DFT results

2H-TaS2 (P63/mmc), sheet, 5 layers by rSCAN → density of states within about 0.2 eV of the Fermi level 0.727 states/eV per atom
CaBGeP (P4/nmm) by LDA → density of states within about 0.2 eV of the Fermi level 0.273 states/eV per atom
rocksalt titanium mononitride (1 1 0) surface (Fm3̄m, no. 225), 9.0 Å thin film by GGA-PBEsol → density of states within about 0.2 eV of the Fermi level 0.396 states/eV per atom
O4 Ti1 V1 (Cmmm, no. 65) by GGA-PBE → density of states within about 0.2 eV of the Fermi level 0.483 states/eV per atom, spin polarisation near the Fermi level 99.63 %, largest spin moment on one atom 0.771 μB
Mo4 Ta1 (0001) surface (R3̄m, no. 166), 13.7 Å thin film by SCAN → density of states within about 0.2 eV of the Fermi level 0.642 states/eV per atom
tantalum diselenide (P6₃/mmc, no. 194), free-standing 2D crystal, 2 ML by LDA → density of states within about 0.2 eV of the Fermi level 0.819 states/eV per atom
titanium diantimonide (1 0 1) surface (I4/mcm, no. 140), 10.8 Å thin film by GGA-PBEsol → density of states within about 0.2 eV of the Fermi level 0.629 states/eV per atom
nickel diantimonide, slab cut parallel to the (100) plane, film thickness ~10 Å by GGA-PBEsol → density of states within about 0.2 eV of the Fermi level 0.353 states/eV per atom
Cu1 Rh1 (P6̄m2, no. 187) by LDA → density of states within about 0.2 eV of the Fermi level 1.518 states/eV per atom, mean Fermi velocity 2.620 10⁵ m/s
Cu1 O2 Sn1 (P4mm, no. 99), free-standing 2D crystal, 3 ML by LDA (remark: doubtful) → density of states within about 0.2 eV of the Fermi level 0.363 states/eV per atom
C1 Ge1 Pb1 Te1 (P3m1, no. 156), free-standing 2D crystal, 1 ML by GGA-PBE → density of states within about 0.2 eV of the Fermi level 0.227 states/eV per atom
Co2Pd (P-3m1), (11-20) surface, 5.3 Å film by GGA-PBE → density of states within about 0.2 eV of the Fermi level 1.072 states/eV per atom, spin polarisation near the Fermi level -71.44 %, largest spin moment on one atom 1.998 μB
Al1 Cu1 (1 1 0) surface (P4/mmm, no. 123), 11.8 Å thin film by GGA-PBEsol → density of states within about 0.2 eV of the Fermi level 0.345 states/eV per atom
Al1 Cu1 Ru2 (Pmn2₁, no. 31) by GGA-PBE → density of states within about 0.2 eV of the Fermi level 0.922 states/eV per atom
Ta4WTiC6 (C2/m), (010) surface, 9.4 Å film by r²SCAN+rVV10 → density of states within about 0.2 eV of the Fermi level 0.338 states/eV per atom
Ga1 Mo4 S8 (0 0 1) surface (F4̄3m, no. 216), 4.8 Å thin film by GGA-PBEsol → density of states within about 0.2 eV of the Fermi level 0.367 states/eV per atom, spin polarisation near the Fermi level 3.07 %, largest spin moment on one atom 0.091 μB